DFT results

1. ScLaSe$_3$ [Pnma]: HSE06 hybrid DFT computed VBM–CBM gap 0.57 eV